Calculated properties

r2SCAN gives La2Ge2AsN5 [P2_1, No. 4] (non-spin-polarized) a volume per atom of 15.8 Å³/atom.
r2SCAN+rVV10 gives Tc2SBr2Cl4 [C2/m, No. 12] a volume per atom of 23.7 Å³/atom.
r2SCAN predicts that Al3B2 [Pn-3m, No. 224] has a volume per atom of 13.5 Å³/atom.
r2SCAN predicts that Y6CrGe [C2/m, No. 12] has a volume per atom of 29.1 Å³/atom.